Calculations on a surface Hf atom (bonded to 6 O, and to N of the adsorbate; 1.7 Å below the adsorbate-free surface's top heavy atom) beside the adsorbed product of the step O-Hf(NEtMe)3* + H2O → O-Hf(NEtMe)2(OH)* + HNEtMe (earlier: Hf(NEtMe)4 binds at O-H and loses NEtMe as HNEtMe) on hydroxylated monoclinic HfO2 (-111) facet with 2.3 terminal OH and 2.3 μ-OH groups per nm² (θ = 0.76 nm⁻²) with PBEsol ΔSCF on r2SCAN+rVV10 geometries (remark: its lab check passed, but had no case like this; the product may have lower forms; less sure for a transition metal in a compound) yield a core-level Hf 4f7/2 binding-energy shift (relative to the substrate's own line) of 0.05 eV.